Simulation summary

Crystal & System & Functional & Remark & ¹⁷O quadrupolar coupling constant C_Q [MHz] \\
\hline
a-InGaO (In:Ga = 1:1) & O atom (bonded to 2 In and 1 Ga; 3.08 Å from the defect) at interstitial H (charge -1; as a hydroxyl; nearest metals Ga at 2.3 Å, Ga at 2.5 Å, In at 2.5 Å, In at 3.2 Å and In at 3.2 Å) & LAK on r2SCAN geometries & such values missed their lab check; a learned potential made the glass; metals trap two of the electrons, and in HSE06 such forms are almost never as stable as charge +1; includes a lasting rearrangement of the glass & 5.31 \\
a-InGaO (In:Ga = 1:2) & O atom (bonded to 3 In; 3.15 Å from the defect) at an O vacancy (charge +2; the missing O was bonded to 3 Ga; nearest metals Ga at 2.0 Å, Ga at 2.1 Å, Ga at 2.2 Å, In at 3.2 Å and Ga at 3.7 Å) & HSE06 on r2SCAN geometries & such values missed their lab check; a learned potential made the glass; includes a lasting rearrangement of the glass & 5.61 \\